Within r2SCAN+rVV10 with HSE06 band edges, R-3m Ca2AsI(10-14) on F-43m InP(110) is found to have a valence band discontinuity ΔE$_v$ (positive if higher in the film) of 0.0101 eV and a conduction band discontinuity ΔE$_c$ (positive if higher in the film) of 0.732 eV.

Within r2SCAN+rVV10, Pbcn Rh$_2$O$_3$(100) deposited on I$\bar{4}$ Cu$_2$ZnSnS$_4$(100) is found to have a work of separation (WoS) of 1.32 J/m², a minimum interfacial distance of 1.93 Å and a dipole potential step across the interface of -0.0411 eV.

Pnna BiTaO$_4$(010) deposited on P6$_3$/mmc MoSe$_2$(0001) was studied in r2SCAN+rVV10, where its work of separation (WoS) equals 0.266 J/m², its minimum interfacial distance equals 3.48 Å and its dipole potential step across the interface equals -0.0719 eV.

Within r2SCAN+rVV10 with HSE06 band edges, Fm-3m Ar(111) on R-3m AgInO2(01-12), fit 3 is found to have a valence band discontinuity ΔE$_v$ (positive if higher in the film) of -5.00 eV and a conduction band discontinuity ΔE$_c$ (positive if higher in the film) of 3.79 eV.